Simulation summary

| crystal | space group | system | theory | remark | result | observed |
|---|---|---|---|---|---|---|
| BaAg2GeS4 | I-42m | - | r2SCAN meta-GGA | - | theoretical Eg 1.0 eV | band gap = 2.02 eV (tetragonal) |
| YZrNi₂ | P2₁/m, monoclinic | - | r2SCAN meta-GGA | - | spin polarization P of the electric current (P < 0 for minority spin) 0.00 %; smallest principal value of the plasma frequency tensor 2.62 eV; plasma frequency maximized over polarization directions 3.56 eV; electron mean free path–resistivity product λρ_0 16.7 10⁻¹⁶ Ω m²; ρλ figure of merit along the optimum axis 14.2 10⁻¹⁶ Ω m²; (ρλ)_max (worst axis) 21.7 10⁻¹⁶ Ω m² | - |
| Hg₇In₃₂TcSe₂₄ | P1, triclinic | (111) surface | r2SCAN+rVV10 | perhaps lowered by a distortion | surface energy 0.5 J/m^2 | - |
| MgPd5Sb | P4/mmm | - | r2SCAN meta-GGA | - | average volume per atom 17 Å^3/atom | - |
| wolframite-type ScTaO₄ | P2/c, monoclinic | (010) surface | HSE06, as a correction to r2SCAN | - | electron affinity (EA) from the HSE06 hybrid functional 2.35 eV; HSE06 depth of the valence band maximum below the vacuum level 8.18 eV | - |
| UFeAl₂ | Cmcm, orthorhombic | - | r2SCAN meta-GGA | - | compression modulus 102 GPa | - |
| La₂GaN | Cmcm, orthorhombic | neutral V_{N} center, N-rich | r2SCAN meta-GGA | - | defect formation enthalpy ΔHf 3.1 eV | - |
| Ba₄CeTiO₈ | Cmmm, orthorhombic | - | r2SCAN meta-GGA | - | E_form -3.2 eV atom⁻¹ | - |